Computed values

| formula | symmetry | theory | absorption of a small sphere in water (400 to 700 nm) [μm²/μm³] | absorption of a small sphere in water (700 to 1350 nm) [μm²/μm³] |
|---|---|---|---|---|
| TiV | P4/nmm, no. 129 | DFT-r2SCAN | 12 | 6.5 |